Calculated properties

Compound	Symmetry	Case	Functional	Remark	Result
sphalerite-type CdTe	-	point defect Te_i, M_tot = 0 μ_B at q = +2, M_tot = 1 μ_B at q = +1	DFT-r2SCAN	the same atoms are lower as another defect; one vibration describes it poorly; one charge would lose its carrier to a band; such barriers missed their lab check, and real ones can be far lower	classical hole trapping barrier from configuration-coordinate potential energy curves, defect charge +1 before capture 0.39 eV
HfZrO4 (hafnium zirconium oxide)	Pc, monoclinic	Ga_Hf–V_O, O site, CN = 2 Hf + 1 Zr, ⟨d⟩ = 2.11 Å, M = 1 μB (q = +2) and 0 μB (q = +1)	DFT-r2SCAN	one charge would lose its carrier to a band; the host also self-traps holes; from an extrapolated curve; such barriers missed their lab check, and real ones can be far lower	classical hole trapping barrier from configuration-coordinate potential energy curves, defect charge +1 before capture 0.34 eV; Marcus hole-capture barrier, q = +1 0.35 eV
monoclinic Ga2O3	-	point defect K_Ga, Ga site with 6 O ligands, mean bond length 2.00 Å, net spin moment 1 μB when the charge is +1 and 0 μB when it is 0	DFT-HSE06	the same atoms are lower as another defect; the carrier changes its orbital on the way; such barriers missed their lab check, and real ones can be far lower	Eb,n (classical, CC diagram, q = +1 before capture) 0.59 eV; non-radiative electron-capture barrier by Marcus theory, starting from charge state +1 0.81 eV
InGaZnO4 (indium gallium zinc oxide)	P2/m, monoclinic	Al_Zn–O_i, cation-ordered structure, total magnetic moment 1 μB for q = 0 and 0 μB for q = -1	DFT-r2SCAN	one charge is never the lowest (negative U); from an extrapolated curve; such barriers missed their lab check, and real ones can be far lower	classical hole trapping barrier from configuration-coordinate potential energy curves, defect charge -1 before capture 0.00 eV
cubic Y2O3	Ia-3, cubic	point defect Si_Y, 6-fold O-coordinated Y site, mean distance 2.28 Å, total magnetic moment 0 μB for q = -1 and 1 μB for q = -2, metastable configuration for q = -2	DFT-r2SCAN	it has rearranged away from the named sites; one charge would lose its carrier to a band; such barriers missed their lab check, and real ones can be far lower	Eb,n (classical, CC diagram, q = -1 before capture) 0.35 eV
bixbyite In2O3	Ia-3	Os on In's site, on the In site with 6 O neighbours at a mean 2.18 Å, net spin 3 μB at charge +2 and 2 μB at charge +1	DFT-r2SCAN	the host also self-traps holes; such barriers missed their lab check, and real ones can be far lower	classical hole trapping barrier from configuration-coordinate potential energy curves, defect charge +1 before capture 0.33 eV
cubic BAs	F-43m, cubic	point defect Ni_B, M_tot = 3 μ_B at q = 0, M_tot = 2 μ_B at q = -1	DD-r²SCAN	the carrier changes its orbital on the way; from an extrapolated curve; such barriers missed their lab check, and real ones can be far lower	Eb,n (classical, CC diagram, q = 0 before capture) 1.77 eV; classical hole trapping barrier from configuration-coordinate potential energy curves, defect charge -1 before capture 0.60 eV
cubic diamond (C)	-	S_C–H_i, M_tot = 0 μ_B at q = +1, M_tot = 1 μ_B at q = 0	DFT-HSE06	the carrier changes its orbital on the way; from an extrapolated curve; such barriers missed their lab check, and real ones can be far lower	Eb,n (classical, CC diagram, q = +1 before capture) 0.55 eV
3C-SiC	F-43m, cubic	point defect Pt_Si, M_tot = 1 μ_B at q = +1, M_tot = 2 μ_B at q = 0	DD-r²SCAN	the spin is unsure; the carrier changes its orbital on the way; from an extrapolated curve; such barriers missed their lab check, and real ones can be far lower	Eb,n (classical, CC diagram, q = +1 before capture) 0.74 eV; classical hole trapping barrier from configuration-coordinate potential energy curves, defect charge 0 before capture 1.01 eV
diamond cubic Si	Fd-3m, cubic	Pt_Si–Li_i, M_tot = 1 μ_B at q = 0, M_tot = 2 μ_B at q = -1	DFT-HSE06	the spin is unsure; from an extrapolated curve; such barriers missed their lab check, and real ones can be far lower	classical hole trapping barrier from configuration-coordinate potential energy curves, defect charge -1 before capture 1.03 eV
alpha-GaN	-	Si_Ga–V_Ga, M_tot = 1 μ_B at q = -1, M_tot = 0 μ_B at q = -2	DFT-HSE06	from an extrapolated curve; such barriers missed their lab check, and real ones can be far lower	classical hole trapping barrier from configuration-coordinate potential energy curves, defect charge -2 before capture 1.27 eV
α-quartz SiO2	P3221	S on O's site next to Sn on Si's site, net spin 1 μB at charge +3 and 0 μB at charge +2, in a metastable form at charge +3	DFT-r2SCAN	it has rearranged away from the named sites; one charge is never the lowest (negative U); an unsure charge correction; one charge would lose its carrier to a band; such barriers missed their lab check, and real ones can be far lower	classical hole trapping barrier from configuration-coordinate potential energy curves, defect charge +2 before capture 0.65 eV
monoclinic HfO2	P21/c, monoclinic	N_O–V_O, first O site 4-coordinate by Hf, mean 2.20 Å, second O site 3-coordinate by Hf, mean 2.08 Å, spin-only moments 0 μB (charge +1) and 1 μB (charge 0)	DFT-r2SCAN	the host also self-traps holes; such barriers missed their lab check, and real ones can be far lower	classical hole trapping barrier from configuration-coordinate potential energy curves, defect charge 0 before capture 1.12 eV; Marcus hole-capture barrier, q = 0 1.04 eV
rutile TiO2	P42/mnm, tetragonal	point defect Tc_Ti, M_tot = 3 μ_B at q = 0, M_tot = 2 μ_B at q = -1	DD-r²SCAN	depends on the cell's size; the host also self-traps holes; such barriers missed their lab check, and real ones can be far lower	classical hole trapping barrier from configuration-coordinate potential energy curves, defect charge -1 before capture 1.37 eV
alpha-Al2O3	R-3c	Re on Al's site, net spin 1 μB at charge -1 and 0 μB at charge -2	DFT-HSE06	such barriers missed their lab check, and real ones can be far lower	Eb,n (classical, CC diagram, q = -1 before capture) 0.01 eV; non-radiative electron-capture barrier by Marcus theory, starting from charge state -1 0.01 eV
3C-GaP	-	point defect P_Ga, M_tot = 0 μ_B at q = +2, M_tot = 1 μ_B at q = +1	DFT-HSE06	such barriers missed their lab check, and real ones can be far lower	classical hole trapping barrier from configuration-coordinate potential energy curves, defect charge +1 before capture 0.19 eV; Marcus hole-capture barrier, q = +1 0.30 eV
wurtzite AlN	P63mc, hexagonal	point defect Ir_Al, M_tot = 3 μ_B at q = -1, M_tot = 2 μ_B at q = -2	HISS	the carrier changes its orbital on the way; from an extrapolated curve; such barriers missed their lab check, and real ones can be far lower	Eb,n (classical, CC diagram, q = -1 before capture) 0.08 eV
sinoite (Si2N2O)	-	point defect P_Si, M_tot = 1 μ_B at q = 0, M_tot = 0 μ_B at q = -1	DD-r²SCAN	one charge is never the lowest (negative U); it has rearranged away from the named sites; one vibration describes it poorly; from an extrapolated curve; such barriers missed their lab check, and real ones can be far lower	classical hole trapping barrier from configuration-coordinate potential energy curves, defect charge -1 before capture 1.70 eV
β-Si3N4	P63/m, hexagonal	C_Si–C_Si, M_tot = 0 μ_B at q = -2, M_tot = 1 μ_B at q = -3, metastable state at q = -2	DD-r²SCAN	it has rearranged away from the named sites; one charge is never the lowest (negative U); the carrier changes its orbital on the way; one vibration describes it poorly; from an extrapolated curve; such barriers missed their lab check, and real ones can be far lower	Eb,n (classical, CC diagram, q = -2 before capture) 0.04 eV
α-BeO	-	point defect V_O, M_tot = 0 μ_B at q = -2, M_tot = 1 μ_B at q = -3	DD-r²SCAN	a lower electronic state was found; one charge is never the lowest (negative U); one vibration describes it poorly; such barriers missed their lab check, and real ones can be far lower	Eb,n (classical, CC diagram, q = -2 before capture) 0.01 eV; non-radiative electron-capture barrier by Marcus theory, starting from charge state -2 0.01 eV
zinc-blende InP	F-43m	Ag on In's site, net spin 1 μB at charge -1 and 0 μB at charge -2	DFT-r2SCAN	such barriers missed their lab check, and real ones can be far lower	Eb,n (classical, CC diagram, q = -1 before capture) 0.32 eV; non-radiative electron-capture barrier by Marcus theory, starting from charge state -1 0.42 eV; Marcus hole-capture barrier, q = -2 0.48 eV
rutile SnO2	P42/mnm	Ag on Sn's site, net spin 0 μB at charge +1 and 1 μB at charge 0	DFT-HSE06	the carrier changes its orbital on the way; from an extrapolated curve; such barriers missed their lab check, and real ones can be far lower	Eb,n (classical, CC diagram, q = +1 before capture) 0.36 eV
HfSiO4	I41/amd, tetragonal	point defect Ti_Hf, M_tot = 1 μ_B at q = -1, M_tot = 2 μ_B at q = -2	DFT-HSE06	the carrier changes its orbital on the way; from an extrapolated curve; such barriers missed their lab check, and real ones can be far lower	Eb,n (classical, CC diagram, q = -1 before capture) 0.02 eV
m-ZrO2	-	point defect Mn_Zr, M_tot = 4 μ_B at q = +1, M_tot = 3 μ_B at q = 0	DFT-HSE06	the spin is unsure; the host also self-traps holes; from an extrapolated curve; such barriers missed their lab check, and real ones can be far lower	classical hole trapping barrier from configuration-coordinate potential energy curves, defect charge 0 before capture 0.04 eV; Marcus hole-capture barrier, q = 0 0.04 eV
CuAu-type GaInAs2	-	point defect Cu_Ga, M_tot = 1 μ_B at q = -1, M_tot = 0 μ_B at q = -2	HISS	such barriers missed their lab check, and real ones can be far lower	Eb,n (classical, CC diagram, q = -1 before capture) 0.23 eV; non-radiative electron-capture barrier by Marcus theory, starting from charge state -1 0.24 eV; Marcus hole-capture barrier, q = -2 0.43 eV
hexagonal La2O3	P-3m1, trigonal	point defect C_O, M_tot = 2 μ_B at q = +2, M_tot = 1 μ_B at q = +1	DFT-r2SCAN	one charge is never the lowest (negative U); from an extrapolated curve; such barriers missed their lab check, and real ones can be far lower	Eb,n (classical, CC diagram, q = +2 before capture) 0.29 eV
2H-WSe2	-	point defect Cl_Se, M_tot = 0 μ_B at q = +1, M_tot = 1 μ_B at q = 0	DD-r²SCAN	from an extrapolated curve; such barriers missed their lab check, and real ones can be far lower	Eb,n (classical, CC diagram, q = +1 before capture) 0.01 eV
tetragonal GeO2	-	point defect Ru_Ge, M_tot = 3 μ_B at q = +1, M_tot = 2 μ_B at q = 0	DFT-HSE06	such barriers missed their lab check, and real ones can be far lower	Eb,n (classical, CC diagram, q = +1 before capture) 1.61 eV; non-radiative electron-capture barrier by Marcus theory, starting from charge state +1 1.65 eV; classical hole trapping barrier from configuration-coordinate potential energy curves, defect charge 0 before capture 0.01 eV; Marcus hole-capture barrier, q = 0 0.01 eV
cubic BN	-	point defect Mn_B, M_tot = 1 μ_B at q = +1, M_tot = 2 μ_B at q = 0, metastable state at q = 0	HISS	a lower electronic state was found; such barriers missed their lab check, and real ones can be far lower	classical hole trapping barrier from configuration-coordinate potential energy curves, defect charge 0 before capture 1.41 eV; Marcus hole-capture barrier, q = 0 1.12 eV